First-principles data

Co9 Fe1 O20 (P-1, No. 2)
functional: r2SCAN+U+rVV10
B/G ratio: 1.87
longitudinal elastic wave velocity (v_l): 5.17 km s⁻¹
transverse wave speed c_T: 2.89 km s⁻¹
Debye-averaged speed of sound: 3.21 km s⁻¹
Debye temperature θ_D: 444 K
theoretical minimum κ_L: 1.3 W/(m K)

Ba3 Si5 (Cmcm, No. 63)
functional: r2SCAN
remark: metallic, and in good metals electrons carry most of the heat
B/G ratio: 1.55
longitudinal elastic wave velocity (v_l): 4.33 km s⁻¹
transverse wave speed c_T: 2.55 km s⁻¹
Debye-averaged speed of sound: 2.83 km s⁻¹
Debye temperature θ_D: 277 K
theoretical minimum κ_L: 0.57 W/(m K)

Al9CrO12(BO3)2 (P1)
functional: r2SCAN+U
B/G ratio: 2.07
longitudinal elastic wave velocity (v_l): 9.70 km s⁻¹
transverse wave speed c_T: 5.26 km s⁻¹
Debye-averaged speed of sound: 5.87 km s⁻¹
Debye temperature θ_D: 784 K
theoretical minimum κ_L: 2.3 W/(m K)

Cu3Si (C2/m)
functional: r2SCAN
remark: metallic, and in good metals electrons carry most of the heat
B/G ratio: 2.85
longitudinal elastic wave velocity (v_l): 5.51 km s⁻¹
transverse wave speed c_T: 2.69 km s⁻¹
Debye-averaged speed of sound: 3.03 km s⁻¹
Debye temperature θ_D: 397 K
theoretical minimum κ_L: 1.2 W/(m K)

Au2 Ca2 In3 Mg1 (Cm, No. 8)
functional: r2SCAN
remark: metallic, and in good metals electrons carry most of the heat
B/G ratio: 1.89
longitudinal elastic wave velocity (v_l): 3.74 km s⁻¹
transverse wave speed c_T: 2.08 km s⁻¹
Debye-averaged speed of sound: 2.32 km s⁻¹
Debye temperature θ_D: 241 K
theoretical minimum κ_L: 0.54 W/(m K)

ordered Ta0.5Nb0.5Ru (P4/mmm, No. 123)
functional: r2SCAN
remark: metallic, and in good metals electrons carry most of the heat
B/G ratio: 2.78
longitudinal elastic wave velocity (v_l): 5.43 km s⁻¹
transverse wave speed c_T: 2.68 km s⁻¹
Debye-averaged speed of sound: 3.00 km s⁻¹
Debye temperature θ_D: 356 K
theoretical minimum κ_L: 0.95 W/(m K)

Cr1 Ga1 O6 Pd1 (P42nm, No. 102)
functional: r2SCAN
B/G ratio: 2.31
longitudinal elastic wave velocity (v_l): 7.81 km s⁻¹
transverse wave speed c_T: 4.09 km s⁻¹
Debye-averaged speed of sound: 4.58 km s⁻¹
Debye temperature θ_D: 634 K
theoretical minimum κ_L: 1.9 W/(m K)

Co6Sn2B (Fm-3m)
functional: r2SCAN
remark: metallic, and in good metals electrons carry most of the heat
B/G ratio: 2.78
longitudinal elastic wave velocity (v_l): 5.13 km s⁻¹
transverse wave speed c_T: 2.53 km s⁻¹
Debye-averaged speed of sound: 2.84 km s⁻¹
Debye temperature θ_D: 371 K
theoretical minimum κ_L: 1.1 W/(m K)